DFT results

rev-vdW-DF2 predicts that PtSnV2Se8 (P3m1, #156) (biaxially strained by +1% in the (0001) plane) has a density of electronic states g(E) within roughly 0.4 eV on either side of the Fermi level of 0.527 states/eV per atom, a spin polarisation in the vicinity of the Fermi level of 68.60 %, a largest atomic spin magnetic moment of 1.356 Bohr magnetons, a strain energy per atom of 1.715 meV per atom and a mean in-plane stress σ∥ (positive = tensile) of 1.174 GPa.
PBEsol gives a two-dimensional crystal of ordered GeS1.5Se0.5 (lattice fixed to that of Sn2S3Se) (remark: doubtful) an electron affinity (EA) of 6.17 eV.